Computed values

A substitutional Ga impurity at the Si site (Ga_{Si}) in KLaSiSe4 (P2_1, monoclinic) (sublattice concentration 1/4) was studied in r2SCAN+rVV10 (remark: doubtful: it includes the strain energy of another functional's geometry), where its substitution energy E_sub equals 0.90 eV. A substitutional Ga impurity at the Pt site (Ga_{Pt}) in PtPdCuSn (I-4m2, tetragonal) (sublattice concentration 1/8) was studied in r²SCAN, where its substitution energy E_sub equals 1.39 eV. Within r²SCAN, a substitutional Pt impurity at the Au site (Pt_{Au}) in Hf3Co2Au3 (P-62m, hexagonal) (sublattice concentration 1/9) is found to have a substitution energy E_sub of -0.96 eV. Ti substituting for Ta in Ta3Ir (Pm-3n) (1 in 24) was studied in PET-OMat-S (machine-learned potential), where its substitution energy E_sub equals -0.21 eV.